Computed values

Formula; Space group; System; Functional; Remark; Result
Cs2SnH6; P-3m1; -; DFT (r2SCAN); without LO-TO splitting; highest phonon wavenumber at q = 0 (without LO–TO splitting) 1577 cm^-1
RbCsH2Po2; Amm2; -; hybrid DFT (HSE06); -; calculated VBM–CBM gap 0.0 eV
Mo2TiS5Se; P3m1; -; rVV10; -; "average DOS within approximately ±0.2 eV of the Fermi level 0.248 states/eV per atom; shear modulus (VRH average) 30.02 GPa; polycrystalline Young's modulus (Hill) 75.83 GPa; elastic stiffness coefficient c11 177.3 GPa; elastic stiffness coefficient c12 55.16 GPa; elastic stiffness coefficient c13 15.60 GPa"
AgMnSc2C; P4/mmm; -; hybrid DFT (HSE06); -; magnetization M 0.0 μB/atom
SrCdO2; P4/mmm; on the lattice of SrCuO2; AM05; -; calculated VBM–CBM gap 0.0 eV
Pd2PtIn; P4/mmm; -; HSE03; -; calculated VBM–CBM gap 0.0 eV
GaTaHfC; P-3m1; (11-20) in-plane biaxial strain of +1%; DFT (PBEsol); -; "average DOS within approximately ±0.2 eV of the Fermi level 0.281 states/eV per atom; strain energy per atom 3.328 meV per atom; half-trace of the in-plane stress tensor (compression negative) 3.571 GPa"
SnMn; P6/mmm; -; DFT (r2SCAN); -; lowest zone-center optical phonon frequency (negative if imaginary) 92.92 cm^-1